Simulation summary

- gaseous H2S, name: hydrogen sulfide: ωB97X-D3(BJ) energy of zero-point vibrations 0.420 eV
- gaseous Mo(allyl)3⁺, singlet, cation of: tris(allyl)molybdenum: ωB97X-D3(BJ) (remark: a ground state's spin is unsure) energy of zero-point vibrations 5.857 eV
- gaseous MoH(CO)2⁺, triplet, cation of: dicarbonylhydridomolybdenum: ωB97X-D3(BJ) (remark: a ground state's spin is unsure) energy of zero-point vibrations 0.611 eV, lowest harmonic vibrational frequency 97 cm⁻¹, maximum harmonic vibrational wavenumber 2238 cm⁻¹
- gaseous Ge(OMe)⁺, singlet, cation of: methoxogermanium: ωB97X-D3(BJ) energy of zero-point vibrations 1.140 eV, lowest harmonic vibrational frequency 133 cm⁻¹, maximum harmonic vibrational wavenumber 3211 cm⁻¹